DFT results

| formula | symmetry | theory | logarithmic derivative of the magnetic moment with respect to volume | inverse volume compressibility [GPa] |
|---|---|---|---|---|
| VHfS<sub>4</sub> | C2/m | r2SCAN+rVV10 | 0.12 | 31.2 |
| Cu2O(AsO4) | Pnnm | r²SCAN | 1.38 | 73.3 |
| Mo<sub>4</sub>InO<sub>6</sub> | P4/mbm | r2SCAN+U | 1.40 | 108 |
| NiCo | R-3m | r²SCAN | 0.59 | 221 |
| Al<sub>2</sub>MnSc<sub>8</sub> | Immm | r²SCAN | 1.52 | 60.6 |
| Sr2CaNi9 | R-3m | r²SCAN | 1.32 | 102 |
| Sr3SnN | Pm-3m | r2SCAN+rVV10 | 0.83 | 47.3 |
| Fe<sub>5</sub>WTa<sub>6</sub> | Cmmm | r²SCAN | 3.65 | 204 |